HCN/Ru(10-11) by detailed balance with unit sticking on RPBE//rev-vdW-DF2 (remark: the same calculation in rev-vdW-DF2 missed its lab check on binding energies) -> log10 of the desorption rate constant in s⁻¹ at 200 °C 0.3, log10 of the desorption rate constant in s⁻¹ at 300 °C 3.2, log10 of the desorption rate constant in s⁻¹ at 400 °C 5.2
the gas-phase dissociative ionization e⁻ + InBr3(thf) → InBr2(thf)⁺ + Br + 2 e⁻, thf: tetrahydrofuran by r2SCAN-D4//ωB97X-D3(BJ) (remark: not checked against measurements) -> 0 K thermochemical limit for the reaction 10.07 eV
bond scission of adsorbed C2H6 that gives C2H5* and H* on rhodium (111) by harmonic transition-state theory on RPBE//rev-vdW-DF2 -> log10 of the site-normalized backward rate constant in s⁻¹ at unit coverages, 300 °C 8.6, log10 of the probability of reaction per surface impingement from the gas at 300 °C -10.6
beta-gallium oxide, N in an interstitial position, most stable configuration of each charge state by HSE06 (remark: the supercell may bias an open shell's anisotropy; not checked against measurements) -> biaxial strain coefficient of the formation energy, (001) plane, tensile strain positive, charge state q = 0 -159 meV/%, formation energy change per unit tensile strain under [100] uniaxial stress, defect charge 0 -12 meV/%
2H-tungsten disulfide (No. 194), C in an interstitial position by r2SCAN+rVV10 with HSE06 band edges (remark: a lower state may be missing) -> ZPL of the conduction-band-to-defect transition (initial charge state 0) 0.94 eV, d_FC (electron capture, initial charge state 0) 0.51 eV, average phonon energy for electron capture in charge state 0 24 meV, lower bound on the electron–phonon coupling strength (Huang–Rhys S) for electron capture at defect charge 0 21.3, classical electron capture barrier for charge state 0 0.09 eV, emission bandwidth at 300 K for electron capture by a center of charge 0 0.39 eV
aqueous half-reaction [Ce(OH)3(H2O)4]⁺ + e⁻ ⇌ [Ce(OH)3(H2O)3] + H2O by r2SCAN-D4/SMD//B3LYP-D4 with 12 explicit outer waters (remark: the method's mean absolute error on like measurements is 0.30 V; Ce's f orbital was held fixed, which can move it by several kJ/mol) -> standard reduction potential vs. SHE 0.05 V
a-InZnO (In:Zn = 1:1), O atom (bonded to 2 In and 2 Zn; to 2 In and 1 Zn without the defect; 3.44 Å from the defect) at an O vacancy holding one H (charge +1; as H on metal; the missing O was bonded to 3 In and 1 Zn; nearest metals In at 2.0 Å, In at 2.3 Å, In at 2.5 Å, Zn at 2.6 Å and Zn at 2.6 Å) by HSE06 on r2SCAN geometries (remark: such values missed their lab check; a learned potential made the glass) -> ¹⁷O quadrupolar coupling constant C_Q -2.34 MHz
amorphous Ga-Zn oxide (Ga:Zn = 1:2), Zn atom (neighbours O at 1.92, 2.00, 2.02 and 2.04 Å; nearest metal Zn at 2.74 Å; 2.19 Å from the defect) at an O vacancy (charge +1; the missing O was bonded to 1 Ga and 3 Zn; nearest metals Zn at 1.6 Å, Zn at 1.9 Å, Zn at 2.2 Å, Ga at 3.2 Å and Zn at 3.2 Å) by LAK on r2SCAN geometries (remark: a learned potential made the glass; this form is never the stable one in HSE06) -> local s spin magnetization inside the PAW sphere 0.003 electrons, p spin population ρ_p inside the atom's PAW sphere 0.006 electrons, d-orbital spin population in the atom's PAW sphere 0.013 electrons
bare (001) face of TiSi2 in the C54 structure (Strukturbericht notation), full inhibitor layer of pyridine (bound by pyridine → C5H4N* + H*), A = 1.57 nm², θ = 3.8 molecules nm⁻² by rev-vdW-DF2//r2SCAN+rVV10 (remark: r2SCAN+rVV10 missed its lab check on layers' densities and losses; the slab has a lower form) -> average energy change of the reaction per molecule -1.33 eV, reaction energy for refilling the vacancy left by the most weakly bound molecule -0.67 eV
low-density a-InGaZnO4 (ρ = 5.24 g/cm³), Ga atom (bonded to 4 O; 3.61 Å from the defect) at an O vacancy (charge 0; the missing O was bonded to 1 Ga and 2 Zn; nearest metals Zn at 1.4 Å, Zn at 1.6 Å, Ga at 1.6 Å, Zn at 3.5 Å and Ga at 3.6 Å) by HSE06 on r2SCAN geometries (remark: such values missed their lab check; a learned potential made the glass; the sign means little, as η is near 1) -> NQCC C_Q for Ga-71 20.5 MHz
amorphous In-Ga-Zn oxide (In:Ga:Zn = 1:1:2), Zn atom (bonded to 4 O; 2.85 Å from the defect) at interstitial H (charge +1; as a hydroxyl; nearest metals Zn at 2.5 Å, Zn at 2.6 Å, In at 2.8 Å, Zn at 2.8 Å and Zn at 2.9 Å) by HSE06 on r2SCAN geometries (remark: such values missed their lab check; a learned potential made the glass) -> ⁶⁷Zn quadrupolar coupling constant C_Q 28.3 MHz
amorphous HfO2 with 6.7×10¹⁴ OH/cm², reaction MoCl5 → MoCl4* + Cl* at a full inhibitor layer of acetylacetone (enol) (bound by Hacac + OH* → C5H7O2* + H2O; 3.3 per nm²), less one molecule per cell,, supercell area of 1.19 nm² by rev-vdW-DF2//r2SCAN+rVV10 (remark: not checked against measurements; one patch of a glass that a learned potential made; the top may be a constrained point on the way into the layer) -> transition-state energy relative to the separated reactants 0.01 eV, ΔE_TS = E_TS(with inhibitor) − E_TS(without inhibitor), best site on each surface 2.17 eV